Crystal & Symmetry & Theory & Volume [Å³ per atom] \\
\hline
monoclinic C$_{14}$H$_{8}$AsF$_{8}$N$_{3}$S & C2/c & r2SCAN+rVV10 & 11.2 \\